First-principles data

Calculations on Au1 Cu1 Pt1 Sc1 [No. 47] with HSE06 (remark: doubtful: it includes the strain energy of another functional's geometry) yield a ΔEf of -0.67 eV per atom.

Calculations on Bi4 Ca1 Cs4 Mg2 Sr1 [No. 40] with SevenNet-0 (machine-learned potential) (remark: doubtful: it relaxed to a cell whose proportions differ from the given one's by over 8%) yield a ΔEf of -0.58 eV per atom.

Calculations on Hg4 Mg1 S1 Te4 [No. 44] with r²SCAN yield a ΔEf of -0.40 eV per atom.

With PBEsol, we obtain for Be2 Mg2 S3 Te1 [No. 47] a ΔEf of -0.73 eV per atom.

Calculations on Ag1 Ga1 S4 Zn2 [No. 40] with HSE06 yield a ΔEf of -0.73 eV per atom.

With rev-vdW-DF2, we obtain for Au5 In1 Pd6 [No. 10] (remark: doubtful: it includes the strain energy of another functional's geometry) a ΔEf of -0.19 eV per atom.

Calculations on Al5 Ni1 Pt1 Ru3 [No. 99] with SevenNet-l3i5 (machine-learned potential) yield a ΔEf of -0.78 eV per atom.

Calculations on SrLaFe2O5 [P4/mmm] with r²SCAN yield a ΔEf of -2.49 eV per atom.

With PBEsol, we obtain for D0a TiCu3 a ΔEf of -0.10 eV per atom.

With r2SCAN-L, we obtain for Hf3 S4 Se1 Te1 [No. 156] (remark: doubtful: it includes the strain energy of another functional's geometry) a ΔEf of -1.57 eV per atom.

Calculations on InAlPSb [P-4m2] with PET-MAD-S 1.6 (machine-learned potential) yield a ΔEf of -0.32 eV per atom.

Calculations on Bi1 O3 Si2 [No. 63] with r2SCAN+rVV10 yield a ΔEf of -1.08 eV per atom.